Simulation summary

Calculations on VWIrRh₅ (No. 38) with MS-B86bl yield a formation energy of -0.40 eV/atom.
Calculations on a sheet of Mg2Al2S3Te2 (P-3m1) (1 layer) with r2SCAN+rVV10 yield a theoretical band gap of 2.87 eV.
With PET-OMat-S (machine-learned potential), we obtain for Si incorporated on the Al sublattice (Si_Al) in HfRhPtAl (No. 119) (1-in-8 replacement) a substitution energy of 0.79 eV.
Calculations on a (100) film of RuRh₈ (approximately 8 Å thick, {110} in cubic notation) with HSEsol yield a work function of 4.37 eV.
Calculations on Cd substituting for Ti in rhombohedral BaTiO3 (R3m) (1 in 7) with PBEsol yield a net spin moment of the cell of 2 μB and a largest spin moment on one atom of 0.112 μB.
Calculations on Zr2TiSnS2Se6 (P1) with rVV10 yield a density of 4.879 g/cm³, a mean distance to the nearest neighbour of 2.574 Å, a lattice constant a of 7.134 Å, a lattice constant b of 7.186 Å, a lattice constant c of 7.538 Å and a mean distance from Sn to its 6 nearest neighbours of 2.758 Å.
Calculations on the (110) surface of Pb4CdS5 (I4) (6.5 Å film) with HISS yield an ionization energy of 5.37 eV.
With LDA, we obtain for Ge incorporated on the As sublattice (Ge_As) in In₄P₃As (No. 24) (1-in-4 replacement) (remark: doubtful) a net spin moment of the cell of 0.004 μB and a largest spin moment on one atom of 0.000 μB.
With PBEsol+DMFT, we obtain for Mn₂Co₃Si (No. 65) a largest lasting moment of a d shell in the paramagnet of 3.415 μB and a largest instantaneous moment of a d shell of 3.600 μB.
Calculations on SrCa2Ga2 (I4/mmm) with r²SCAN yield a theoretical band gap of 0.00 eV.
Calculations on a sheet of Mg₂SeI₂ (No. 166) (2-layer-thick film) with r2SCAN+D3(BJ) yield a mean electron effective mass of 0.32 m_e.
Calculations on Y substituting for Sc in a sheet of Sc2Se3 (1 in 14) with TASK yield an ionization energy of 6.93 eV.
Calculations on TlSbO₄ (100) (No. 65) (3.4 Å thick film) with TM yield a theoretical band gap of 0.00 eV.
Calculations on VNbO₄ (No. 15) with r²SCAN yield a formation energy of -2.74 eV/atom.
Calculations on SrCaAu₂Sn₂ (112̄0) (No. 164) (7.2 Å thick film) with PBEsol yield a work function of 3.81 eV.
With PBEsol, we obtain for Ag₅Te₂Se (110) (No. 15) (8.7 Å thick film) a density of states within about 0.2 eV of the Fermi level of 0.315 states/eV per atom.
With PBEsol, we obtain for Hf3S (I-4) a formation energy of -0.78 eV/atom.
Calculations on Ta incorporated on the Y sublattice (Ta_Y) (site 1 of 3) in Y₅Ag (No. 123) (1-in-20 replacement) with PET-OMAD-S (machine-learned potential) yield a substitution energy of 1.42 eV.
With vdW-DF2, we obtain for Cu incorporated on the Fe sublattice (Cu_Fe) (site 2 of 4) in TaNb₂Fe₈Al (No. 156) (1-in-24 replacement) (remark: doubtful: it includes the strain energy of another functional's geometry) a substitution energy of 0.66 eV.
With WC, we obtain for L10 CoPt (P4/mmm) (remark: doubtful: it includes the strain energy of another functional's geometry) an energy of mixing from Co and Pt in the Fm-3m structure of -78.79 meV/atom.
Calculations on USOCl2 (R3m) with HISS+SOC yield a theoretical band gap of 3.47 eV.
With r2SCAN+rVV10, we obtain for a neutral vacant Mg site (Va_Mg) (site 1 of 2) in Mg₂Sn₃ZnO₆ (No. 6) (24 atoms per supercell) (remark: doubtful: the moment doesn't fit the electron count, so bands are partly filled on this k-mesh) a net spin moment of the cell of 0.964 μB and a largest spin moment on one atom of 0.172 μB.
Calculations on Te incorporated on the Cl sublattice (Te_Cl) in a sheet of ScOCl (scandium oxychloride) (1-in-8 replacement) with PET-OMat-S+D3(BJ) (machine-learned potential) yield a substitution energy of 3.72 eV.
With PBEsol, we obtain for Pd5Au2Cu (I4/mmm) an elastic constant C33 of 239.5 GPa, an elastic constant C44 of 81.29 GPa and a Poisson's ratio (Hill average) of 0.362.